| Formula | Space group | Method | Remark | Result |
|---|---|---|---|---|
| ZrAg3Te4 | No. 215 | r2SCAN+rVV10 | - | electrons per atom (filled shells, Te 5p) 4.5; band centre from the Fermi level (filled shells, Te 5p) -2.04 eV |
| Al2Au4Hf3 | No. 12 | r²SCAN | - | interband ε2 (0.5 eV) 52; interband ε2 (0.75 eV) 30; interband ε2 (1 eV) 23; interband ε2 (1.25 eV) 21; interband ε2 (1.5 eV) 20; interband ε2 (2 eV) 19 |
| V2Zn2BaO8 | No. 147 | r²SCAN | - | bulk modulus 72 GPa |
| Sc3YCa3Te8 | No. 166 | r2SCAN+rVV10 | - | resistivity times mean free path along worst axis 41.8 ×10⁻¹⁶ Ω m² |
| Ca4SrSe5 | No. 12 | r2SCAN+rVV10 | - | bulk modulus 52 GPa |
| BiGdO2Br2 | No. 99 | r2SCAN+rVV10 | - | quadrupole coupling size (Bi) 120 MHz; highest NQR line (Bi) 19.9 MHz; field gradient Vzz (O) -3.90 ×10²¹ V/m²; field gradient's asymmetry (O) 0.90; quadrupole coupling size (O) 2.42 MHz; highest NQR line (O) 0.650 MHz |
| Nb3CoAl2C | Fd-3m | r²SCAN | - | states at the Fermi level per eV per atom of its element (Nb 4d) 0.59; states at the Fermi level per eV per atom of its element (Co 3d) 1.17; states at the Fermi level per eV per atom of its element (Al 3p) 0.12; states at the Fermi level per eV per atom of its element (C 2p) 0.10 |
| Gd6WO12 | R-3 | HSE | - | computed band gap 4.39 eV |
| Zn2Yb | No. 74 | r²SCAN | - | plasma frequency 3.93 eV; rms Fermi velocity 3.71 ×10⁵ m/s; resistivity times mean free path 12.6 ×10⁻¹⁶ Ω m²; lowest plasma frequency 3.43 eV; highest plasma frequency 4.49 eV; resistivity times mean free path along best axis 10.1 ×10⁻¹⁶ Ω m² |
| mercurous tellurite | No. 28 | r2SCAN+rVV10 | - | electron mass (along b) 0.55 m_e; electron mass (along c) 0.55 m_e; electron mass (along a) 0.92 m_e |
| Pt8LaCaB2 | No. 191 | r²SCAN | - | unscreened plasma energy of free electrons 3.94 eV; least unscreened plasma energy over polarisations 3.41 eV; lowest plasmon 21.55 eV; plasmonic quality −ε1/ε2 at 633 nm 0.16; sunlight absorbed by an opaque piece 41 %; daylight through a 10 nm film 27 % |
| NaLi2Sc3S6 | C2/m | r²SCAN | - | mean Bader charge (Na) 0.85 e; mean Bader charge (Li) 0.91 e; mean Bader charge (Sc) 1.88 e; mean Bader charge (S) -1.39 e |
| Al4InZn3Sr2 | No. 115 | r²SCAN | - | mean Bader charge (Sr) 1.33 e; mean Bader charge (Zn) -1.14 e; mean Bader charge (In) -0.91 e; mean Bader charge (Al) 0.42 e |
| HgNiPaSe3 | P-1 | r2SCAN+rVV10 | - | hole mass (at 6° from [110]) 1.3 m_e; hole mass (at 19° from the normal to the bc plane) 3.1 m_e; hole mass (at 6° from the normal to the ab plane) 14 m_e |
| Co3RuGa4 | Pmmm | r²SCAN | - | largest spin moment within a sphere 0.90 μB |
| barium metaborate | No. 60 | r²SCAN | - | formation energy -2.88 eV per atom |
| AuAgZr6 | No. 139 | r²SCAN | - | formation energy -0.19 eV per atom |
| NaCs2C6N9 | No. 176 | r²SCAN | - | computed band gap 4.93 eV |
| Tl2Mg3Cl8 | C2/m | HSE | - | computed band gap 5.12 eV |
| AgPd2Sc2 | No. 127 | r²SCAN | - | mean Bader basin volume (Sc) 11.0 Å³; mean Bader basin volume (Pd) 23.4 Å³; mean Bader basin volume (Ag) 23.2 Å³ |
| Ca2Rh2Zn | C2/c | r²SCAN | - | bulk modulus 75 GPa |
| ZnPdScY | No. 216 | r²SCAN | - | mean Bader basin volume (Y) 15.5 Å³; mean Bader basin volume (Sc) 12.4 Å³; mean Bader basin volume (Pd) 29.0 Å³; mean Bader basin volume (Zn) 23.6 Å³ |
| Sn2Ba | No. 227 | r²SCAN | metallic, and in good metals electrons carry most of the heat | bulk over shear modulus 1.59; longitudinal sound speed 3.35 km/s; transverse sound speed 1.96 km/s; mean sound speed 2.17 km/s; Debye temperature 204 K; minimum lattice thermal conductivity 0.40 W/(m K) |
| RhCoYb2O6 | No. 12 | HSE | - | computed least direct gap 2.48 eV |
| Al5GaCe2 | No. 38 | r²SCAN | - | states at the Fermi level 0.68 per eV per atom |
| Sr3BaNa8 | No. 156 | r²SCAN | - | electrons per atom (filled shells, Ba 5p) 6.0; band centre from the Fermi level (filled shells, Ba 5p) -15.00 eV |
| GaGeCl | No. 63 | r2SCAN+rVV10 | - | mean Bader basin volume (Ga) 17.4 Å³; mean Bader basin volume (Ge) 24.3 Å³; mean Bader basin volume (Cl) 30.6 Å³ |
| ZrTlPS5 | No. 2 | r2SCAN+rVV10 | - | nearest neighbours (P–S) 1.98 Å; nearest neighbours (Zr–S) 2.43 Å; nearest neighbours (Tl–S) 3.20 Å |
| Ga3IrRu2 | No. 123 | r²SCAN | - | absorption of a small sphere in water (400 to 700 nm) 16 μm²/μm³; absorption of a small sphere in water (700 to 1350 nm) 11 μm²/μm³ |
| KBiGe2Cl8 | P-1 | r2SCAN+rVV10 | - | mean Bader charge (K) 0.87 e; mean Bader charge (Bi) 1.77 e; mean Bader charge (Ge) 1.20 e; mean Bader charge (Cl) -0.63 e |
| CoLa4Sb2 | No. 139 | r2SCAN+rVV10 | - | absorption of a small sphere in water (400 to 700 nm) 14 μm²/μm³; absorption of a small sphere in water (700 to 1350 nm) 7.7 μm²/μm³ |
| Hf4YN6 | No. 63 | r²SCAN | - | wavelength (dip in reflectance) 660 nm; reflectance (dip in reflectance) 10 % |